Simulation summary

compound; space group; system; theory; remark; mean lateral strain ε_lat [%]
rhombohedral CdCN2 (cadmium cyanamide); R-3m; under uniaxial strain of -0.75% in the [1-100] direction; DFT (PBEsol); -; 0.216
rhombohedral Hf2Cr3Mn; R-3m; under uniaxial strain of +1.2% in the [11-20] direction; r2SCAN meta-GGA; -; -0.388
In3Ga2P2Sb3; R3m; +0.5% uniaxial strain along [0001]; r2SCAN meta-GGA; -; -0.116
trigonal Mg3ZnO4; P3m1; under uniaxial strain of -2% in the [0001] direction; r2SCAN meta-GGA; -; 0.560
tetragonal K2Li2SeTe; P4mm; under uniaxial strain of +1.2% in the [110] direction; r2SCAN meta-GGA; -; -0.257
stannite Cu2CdSnS4; I-42m; -1.2% uniaxial strain along [001]; r2SCAN meta-GGA; -; 0.470
rhombohedral Si5C3; R3m; under uniaxial strain of -2% in the [0001] direction; r2SCAN meta-GGA; -; 0.639
ilmenite nickel titanate; R-3; under uniaxial strain of +3% in the [1-100] direction; HSE06 hybrid DFT; not the ground state; -0.956
BaTiF6; R-3m; +2.4% uniaxial strain along [11-20]; r2SCAN meta-GGA; -; -0.558
CaPdNiP2; I-4m2; +2.4% uniaxial strain along [001]; r2SCAN meta-GGA; -; -0.763
hexagonal BaSi2 (barium disilicide); P6/mmm; under uniaxial strain of +1% in the [11-20] direction; r2SCAN meta-GGA; -; -0.411
tetragonal Lu10CuAu; I4/mmm; under uniaxial strain of +1.2% in the [001] direction; r2SCAN meta-GGA; -; -0.323
rhombohedral Ga4AlBN6; R3; under uniaxial strain of +2% in the [0001] direction; r2SCAN meta-GGA; -; -0.355
rhombohedral Ga5Al2SbAs6; R3m; under uniaxial strain of +3% in the [11-20] direction; DFT (PBEsol); -; -0.742
CdHgZn2S4; R3m; -1.5% uniaxial strain along [11-20]; HSE06 hybrid DFT; -; 0.474
trigonal NaRhS2; P-3m1; under uniaxial strain of +1% in the [11-20] direction; r2SCAN meta-GGA; -; -0.281
tetragonal BaAg2Br8; I422; under uniaxial strain of +2% in the [110] direction; DFT (PBEsol); -; -0.550
Ge2SiC; P-4m2; +2.25% uniaxial strain along [110]; r2SCAN meta-GGA; -; -0.516
tetragonal Mg2HfZr7Zn2; I4mm; under uniaxial strain of +2% in the [001] direction; r2SCAN meta-GGA; -; -0.791
tetragonal BaPt2As; I-42d; under uniaxial strain of -1% in the [110] direction; r2SCAN meta-GGA; -; 0.401
hexagonal TiS (titanium monosulfide); P6_3/mmc; under uniaxial strain of -2.4% in the [1-100] direction; r2SCAN meta-GGA; -; 0.705
1T-tantalum disulfide; -; under uniaxial strain of +3.6% in the [11-20] direction; r²SCAN+D3(BJ); -; -0.708
rhombohedral In2Al5P3As4; R3m; under uniaxial strain of -4.5% in the [0001] direction; r2SCAN meta-GGA; -; 1.022
trigonal LaYO3 (lanthanum yttrium oxide); P-3m1; under uniaxial strain of +1% in the [0001] direction; r2SCAN meta-GGA; -; -0.247
trigonal Hf2TaSe4Te2; P3m1; under uniaxial strain of +1% in the [1-100] direction; r²SCAN+D3(BJ); -; -0.200
CdIn2SnO6; R3; -1.5% uniaxial strain along [1-100]; r2SCAN meta-GGA; -; 0.557
rhombohedral molybdenum disulfide; -; under uniaxial strain of -1% in the [1-100] direction; HSE06+D3; -; 0.226
tetragonal Ga2AlN3; I-4m2; under uniaxial strain of -0.8% in the [110] direction; r2SCAN meta-GGA; -; 0.282
alpha-diplatinum silicide; -; under uniaxial strain of +2% in the [001] direction; r2SCAN meta-GGA; -; -0.576
Bi2WO6; Aea2; -0.75% uniaxial strain along [010]; r2SCAN meta-GGA; -; 0.165
Ti8Fe2ZnCd; I4/mmm; +0.75% uniaxial strain along [001]; r2SCAN meta-GGA; -; -0.240
tetragonal Ba2IrZnN; P4/mmm; under uniaxial strain of +2% in the [110] direction; r2SCAN meta-GGA; -; -0.693